First-principles data

2H delafossite YCuO2, (10-10)-plane biaxial strain: +2.4% | GW (G₀W₀@HSE06) | computed min. direct gap: 4.333 eV
Fe5In in Cmmm | BEEF-vdW | average DOS within approximately ±0.2 eV of the Fermi level: 0.783 states/eV per atom | spin polarization around the Fermi energy: -42.95 % | largest single-site spin moment (m_max): 2.483 Bohr magnetons
BaMnOsO6 in P312 | PBEsol | cell parameter a: 5.137 Å | unit-cell edge length c: 5.568 Å | mass per unit volume: 6.244 g/cm³ | mean nearest-neighbour distance: 1.974 Å
Ba4Au8SnBiAs6 in I-42m | PBEsol | average DOS within approximately ±0.4 eV of the Fermi level: 0.331 states/eV per atom
PtPdNi2 in R-3m, ferromagnetically ordered | r²SCAN | net magnetic moment μ: 0.47 μ_B/atom
CaPb2Te3 in I4/mmm | HSE06 | mass per unit volume: 6.812 g/cm³ | mean nearest-neighbour distance: 3.223 Å | cell parameter a: 4.580 Å | unit-cell edge length c: 19.46 Å | average distance from the Te site to its 6 nearest neighbors: 3.240 Å
AgIrS2 in P-3m1 | r²SCAN+D3(BJ) (remark: without LO-TO splitting) | highest-frequency Γ mode without LO–TO splitting: 338 cm-1
Mg4Ge3Se5Te2 in R3m, (0001)-plane biaxial strain: -1% | MACE-MPA-0 (machine-learned potential) | strain energy per atom: 1.430 meV atom⁻¹ | half-trace of the in-plane stress tensor (compression negative): -0.985 GPa